First-principles data

## Sn2InAg5Au4 (space group P3m1), Zn_Sn (site 1 of 2), 1 of 8 replaced
DFT-r2SCAN results
substitution energy: -0.72 eV

## r-BN (space group R3m), C substituting for N, 1 in 32
MACE-MPA-0 (machine-learned potential) results
remark: doubtful: it includes the strain energy of another functional's geometry
substitution energy: 3.90 eV